An O atom (bonded to 3 In and 1 Ga; 3.05 Å from the defect) at interstitial H (charge +1; as a hydroxyl; nearest metals Ga at 2.4 Å, Ga at 2.6 Å, Ga at 2.7 Å, In at 2.8 Å and In at 2.9 Å) in a-In-Ga-O (cation ratio In:Ga = 1:5) was studied in r2SCAN (remark: such values missed their lab check; a learned potential made the glass), where its C_Q(¹⁷O) equals 2.51 MHz and its asymmetry η$_Q$ of the quadrupole coupling tensor equals 0.81.
Within r2SCAN, an O atom (bonded to 2 In and 2 Zn at 1.89 to 2.21 Å) in amorphous In-Zn oxide (In:Zn = 2:1) (defect-free, quenched sample 4) (remark: such values missed their lab check; a learned potential made the glass) is found to have a C_Q(¹⁷O) of -2.03 MHz and an asymmetry η$_Q$ of the quadrupole coupling tensor of 0.73.
An O atom (bonded to 2 In and 1 Ga; to 1 In, 2 Ga and 1 Zn without the defect; 1.82 Å from the defect) at an O vacancy holding one H (charge -1; as H on metal; the missing O was bonded to 1 In, 2 Ga and 1 Zn; nearest metals Ga at 1.7 Å, Zn at 2.1 Å, In at 2.3 Å, Ga at 2.6 Å and Ga at 3.4 Å) in amorphous In-Ga-Zn oxide (In:Ga:Zn = 1:4:1) was studied in HSE06 on r2SCAN geometries (remark: such values missed their lab check; a learned potential made the glass; metals trap two of the electrons, and in HSE06 such forms are almost never as stable as charge +1; includes a lasting rearrangement of the glass), where its C_Q(¹⁷O) equals 3.90 MHz.
Within HSE06 on r2SCAN geometries, an O atom (bonded to 1 Ga and 2 Zn at 1.84 to 1.92 Å) in a-Ga-Zn-O (cation ratio Ga:Zn = 1:2) (pristine structure from quench run 6) (remark: such values missed their lab check; a learned potential made the glass) is found to have a C_Q(¹⁷O) of 3.97 MHz.